Calculated properties

* BrCl2H2K (Imm2): r2SCAN+rVV10 theoretical band gap 5.55 eV
* Ca3P4Y5 (R3m): r²SCAN ρ 3.22 g/cm³, E_coh 4.55 eV per atom
* CsCu2Te8Ti2 (Cm): r2SCAN+rVV10 degree of current spin polarization (negative when minority-spin dominated) 0.0 %, rms Fermi velocity 5.49 10⁵ m/s, minimum directional plasma frequency 0.52 eV, ρλ figure of merit 52.2 10⁻¹⁶ Ω m², resistivity times electron mean free path along the axis where the product is smallest 33.0 10⁻¹⁶ Ω m², ρ × λ (worst-case axis) 675.9 10⁻¹⁶ Ω m²
* Na6ZnS4 (P63mc): r2SCAN+rVV10 total magnetic moment per atom 0.00 μB per atom